Iodine replacing selenium (ISe) in ordered CaSe0.25Te0.75 (Cmmm, No. 65) (1 in 4) was studied in PET-MAD-S 1.6+D3(BJ) (machine-learned potential), where its ΔE_sub equals 0.77 eV.
Within SevenNet-l3i5 (machine-learned potential), manganese replacing chromium (MnCr) in Cr4HfNb (F-43m, No. 216) (1 in 16) is found to have a ΔE_sub of -0.15 eV.
Within r2SCAN, lead replacing zinc (PbZn) (6-fold site) in Mo3O8Zn2 (P63mc, No. 186) (1 in 4) (remark: doubtful: this method may have relaxed the cell to another structure than the given one) is found to have a ΔE_sub of 0.74 eV.
Within r2SCAN+D3(BJ)-ATM, niobium replacing hafnium (NbHf) in hafnium trisulfide (P21/m, No. 11) (1 in 12) (remark: doubtful) is found to have a ΔE_sub of 2.05 eV.